AlN(0001) with H background coverage around the reaction site, reaction NH3(g) + C2H5* → NH2* + C2H6(g) (exchange with a surface group; the molecule's H atom bonds to the surface group's C atom, and the rest of the molecule stays on the surface) at a surface Al atom, fractional H surface coverage 0.75, Al-H at a neighbouring site, slab supercell with 1.00 nm² surface area per side / rev-vdW-DF2//r2SCAN+rVV10 (remark: not checked against measurements) / adsorption energy before reaction (negative if bound) -2.35 eV / reaction energy (from the separated reactants to the separated products) -1.38 eV / reaction energy (from the separated reactants to the adsorbed products, before desorption) -1.94 eV / desorption energy of the gaseous product 0.56 eV